Simulation summary

DFT-PBE predicts that δ3-MoN (-3% (0001) biaxial strain) has a mean density of states in a window of roughly ±0.4 eV centred on E_F of 0.443 states/eV per atom.